DFT results

## BaCuGa3 (Cmcm)
r²SCAN results
elastic stiffness constant C44: 44.9 GPa
elastic stiffness constant C55: 44.1 GPa
elastic stiffness constant C66: 49.4 GPa

## Ti₂LaCaO₆ (Pc, No. 7)
r²SCAN+U results
elastic stiffness constant C46: -9.1 GPa